First-principles data

optB88-vdW//rev-vdW-DF2 predicts that the reaction Ru(C2H5)Cp(CO)2(g) + 19/2 O2(g) → Ru(s) + 7 CO2(g) + 2 CO(g) + 5 H2O(g) (remark: this method missed its lab check, putting depositions too far uphill) has an electronic energy of reaction of -37.90 eV, a free energy change of the reaction at 200 °C, 1 bar of each gas of -39.92 eV, a free energy change of the reaction at 300 °C, 1 bar of each gas of -40.37 eV and a free energy change of the reaction at 400 °C, 1 bar of each gas of -40.82 eV.

r2SCAN+rVV10//rev-vdW-DF2 gives the overall reaction MoBr4(g) + 2 HCHO(g) → Mo(s) + 2 CO(g) + 4 HBr(g) (remark: this method missed its lab check, putting depositions too far uphill) an electronic energy of reaction of 2.15 eV, a free energy change of the reaction at 200 °C, 1 bar of each gas of -0.03 eV, a free energy change of the reaction at 300 °C, 1 bar of each gas of -0.41 eV and a free energy change of the reaction at 400 °C, 1 bar of each gas of -0.78 eV.